Simulation summary

HSE06 predicts that a Zr_{Hf}-W_{Hf} pair in monoclinic hafnium oxide (charge +1, spin 1/2, about C1 symmetry, nucleus: W with 7 O at 1.91 to 2.21 Å, part of the defect and with the most spin) (remark: transition-metal guests' couplings missed their lab check; much of the isotropic part may be the PAW potential's error; the PAW potential made test molecules' isotropic parts too large; the orbital term is left out, and may be large; the isotropic part lacks core polarization; in a test radical the isotropic part was over 25% off the all-electron value) has a ¹⁸³W A-tensor principal component with the smallest absolute value of -99.7 MHz, a tungsten-183 principal hyperfine parameter (middle by magnitude) of -198 MHz and a largest-magnitude principal value of the ¹⁸³W hyperfine tensor of -227 MHz.
HSE06 gives a W_{Hf}-N_{O} pair in HZO [No. 7] (polar orthorhombic phase, Hf and Zr in alternate (001) planes, charge -1, spin 1, on the O site with 2 Hf and 2 Zr at a mean 2.19 Å, about C1 symmetry, nucleus: W with 1 N at 2.05 Å and 6 O at 2.06 to 2.30 Å, part of the defect and with the most spin) (remark: transition-metal guests' couplings missed their lab check; much of the isotropic part may be the PAW potential's error; the PAW potential made test molecules' isotropic parts too large; the orbital term is left out, and may be large; the isotropic part lacks core polarization; in a test radical the isotropic part was over 25% off the all-electron value) a ¹⁸³W A-tensor principal component with the smallest absolute value of -163 MHz, a tungsten-183 principal hyperfine parameter (middle by magnitude) of -184 MHz and a largest-magnitude principal value of the ¹⁸³W hyperfine tensor of -195 MHz.